{"compound": "NbVO4", "space_group": "Pmn2_1", "system": "+1.5% uniaxial strain along [010]", "method": "PET-OMat-S (machine-learned potential)", "strain energy per atom [meV/atom]": 0.994, "uniaxial tensile stress (negative in compression) [GPa]": 1.838}
{"compound": "4H-SiC", "space_group": "P63mc", "system": "+0.5% biaxial strain in the (10-10) plane", "method": "Tersoff (force field)", "strain energy per atom [meV/atom]": 0.898, "avg. in-plane stress (+ = tension) [GPa]": 2.826}
{"compound": "LiGaAsCl", "space_group": "I2_12_12_1", "system": "+2% biaxial strain in the (010) plane, other dimensions held", "method": "PBE", "strain energy per atom [meV/atom]": 2.584, "avg. in-plane stress (+ = tension) [GPa]": 1.033}
{"compound": "Mg4CuSe5", "space_group": "I4/mmm", "system": "+1.5% biaxial strain in the (001) plane, other dimensions held", "method": "PET-OMat-S (machine-learned potential)", "strain energy per atom [meV/atom]": 4.170, "avg. in-plane stress (+ = tension) [GPa]": 2.113}
{"compound": "Sr2MnFeO6", "space_group": "P4/mmm", "system": "+0.8% biaxial strain in the (100) plane", "method": "MACE-MPA-0 (machine-learned potential)", "strain energy per atom [meV/atom]": 1.269, "avg. in-plane stress (+ = tension) [GPa]": 2.111}
{"compound": "Hf2ZrSSe5", "space_group": "P3m1", "system": "+1.6% biaxial strain in the (0001) plane", "method": "MACE-MPA-0+D3(BJ) (machine-learned potential)", "strain energy per atom [meV/atom]": 4.852, "avg. in-plane stress (+ = tension) [GPa]": 1.977}
{"compound": "TiMoN2", "space_group": "C2/m", "system": "+1.6% biaxial strain in the (100) plane, other dimensions held", "method": "PET-MAD-S 1.6 (machine-learned potential)", "strain energy per atom [meV/atom]": 10.31, "avg. in-plane stress (+ = tension) [GPa]": 10.16}
{"compound": "Ti3SiO8", "space_group": "P2/m", "system": "-3.6% biaxial strain in the (001) plane, other dimensions held", "method": "PET-OMat-S (machine-learned potential)", "strain energy per atom [meV/atom]": 44.82, "avg. in-plane stress (+ = tension) [GPa]": -20.85}
{"compound": "ScCu2InO4", "space_group": "P-3m1", "system": "-3% biaxial strain in the (0001) plane", "method": "PBEsol", "strain energy per atom [meV/atom]": 18.29}
{"compound": "Cu2ZnSnSSe3", "space_group": "Cm", "system": "+3% biaxial strain in the (001) plane", "method": "PBEsol+D3(BJ)", "strain energy per atom [meV/atom]": 8.093, "avg. in-plane stress (+ = tension) [GPa]": 2.017}
{"compound": "Ga5AlN5P", "space_group": "Cm", "system": "+1% uniaxial strain along [010], other dimensions held", "method": "PBE", "strain energy per atom [meV/atom]": 1.053, "uniaxial tensile stress (negative in compression) [GPa]": 2.723}
{"compound": "NaAg4Br5", "space_group": "C2/m", "system": "+1.6% biaxial strain in the (001) plane", "method": "MACE-MPA-0 (machine-learned potential)", "strain energy per atom [meV/atom]": 1.536, "avg. in-plane stress (+ = tension) [GPa]": 0.579}
{"compound": "GeSi2N4", "space_group": "Cc", "system": "+1% biaxial strain in the (001) plane", "method": "PET-OMAD-S (machine-learned potential)", "strain energy per atom [meV/atom]": 3.022, "avg. in-plane stress (+ = tension) [GPa]": 4.659}
{"compound": "ordered GaP0.75As0.25", "space_group": "P-4m2", "system": "-0.8% biaxial strain in the (001) plane", "method": "GFN1-xTB (tight binding)", "strain energy per atom [meV/atom]": 0.948, "avg. in-plane stress (+ = tension) [GPa]": -0.837}
{"compound": "ordered In0.5Ga0.5S0.5Se0.5", "space_group": "R3m", "system": "-1.6% biaxial strain in the (0001) plane", "method": "MACE-MPA-0+D3(BJ) (machine-learned potential)", "strain energy per atom [meV/atom]": 4.637, "avg. in-plane stress (+ = tension) [GPa]": -1.826}
{"compound": "ordered W0.5Mo0.5S2", "space_group": "P-6m2", "system": "+3.6% uniaxial strain along [0001], other dimensions held", "method": "PBE+D3(BJ)", "strain energy per atom [meV/atom]": 3.291, "uniaxial tensile stress (negative in compression) [GPa]": 1.696}
{"compound": "ordered Hf0.5Ti0.5GeO4", "space_group": "Pmm2", "system": "+2% uniaxial strain along [010]", "method": "PET-OMat-S+D3(BJ) (machine-learned potential)", "strain energy per atom [meV/atom]": 2.306, "uniaxial tensile stress (negative in compression) [GPa]": 3.306}
{"compound": "HgZnSe2", "space_group": "P3m1", "system": "+2.4% uniaxial strain along [1-100], other dimensions held", "method": "PET-OMat-S (machine-learned potential)", "strain energy per atom [meV/atom]": 3.377, "uniaxial tensile stress (negative in compression) [GPa]": 1.618}
{"compound": "Sn5SiGe6", "space_group": "P3m1", "system": "+2% biaxial strain in the (11-20) plane", "method": "PBEsol", "remark": "doubtful", "strain energy per atom [meV/atom]": 6.362}
{"compound": "ordered Zn2Sn0.5Si0.5O4", "space_group": "F-43m", "system": "+2.4% shear strain between [110] and [001]", "method": "r²SCAN", "strain energy per atom [meV/atom]": 1.381, "shear component of the stress tensor [GPa]": 1.733}
{"compound": "Sr3HfTi2O9", "space_group": "P4/mmm", "system": "-1% biaxial strain in the (001) plane", "method": "SevenNet-l3i5 (machine-learned potential)", "strain energy per atom [meV/atom]": 3.001, "avg. in-plane stress (+ = tension) [GPa]": -3.775}
{"compound": "ordered Ga0.5In0.5As0.5Sb0.5", "space_group": "R3m", "system": "+4.5% uniaxial strain along [0001]", "method": "vdW-DF-cx", "strain energy per atom [meV/atom]": 15.76, "uniaxial tensile stress (negative in compression) [GPa]": 3.773}
{"compound": "orthorhombic TiNiSi", "space_group": "Pnma", "system": "+2% biaxial strain in the (001) plane", "method": "CHGNet 0.3.0 (machine-learned potential)", "strain energy per atom [meV/atom]": 2.429, "avg. in-plane stress (+ = tension) [GPa]": 1.605}
{"compound": "ordered Ba0.8Sr0.2ZrO3", "space_group": "Cmmm", "system": "+2.25% biaxial strain in the (001) plane", "method": "PBE", "remark": "doubtful", "strain energy per atom [meV/atom]": 14.57}